First-principles data

Compound & Space group & System & Method & Result \\
\hline
HfTiMoPd & P4mm & - & GGA-PBEsol & elastic-constant Debye temperature T$_{D}$ 309.7 K \\
PbP$_{2}$Te$_{4}$ & No. 166 & - & sX-LDA & theoretical bandgap energy 0.60 eV \\
niobium diphosphide & No. 12 & uniaxial strain ∥ [010]: +2.4% & PET-OMat-S (machine-learned potential) & lowest zone-centre optic mode frequency (negative when imaginary) 152.0 cm⁻¹ \\
CuZn$_{2}$GaS$_{4}$ & No. 121 & - & r²SCAN & theoretical bandgap energy 1.75 eV \\
ZnInAlS$_{4}$ & No. 82 & biaxially strained by +3% in the (100) plane & r²SCAN & theoretical bandgap energy 2.52 eV \\
Pb4SeTe3 & P4/mmm & - & HSE & lowest zone-centre optic mode frequency (negative when imaginary) -52.91 cm⁻¹ \\
Cu$_{3}$Pt & No. 139 & - & LDA & density of states within about 0.2 eV of the Fermi energy 0.322 states/eV per atom; avg. Fermi velocity v$_{F}$ 7.512 10⁵ m/s \\
InAsS$_{4}$ & No. 82 & - & LDA & volume per atom 23.6 A^3/atom \\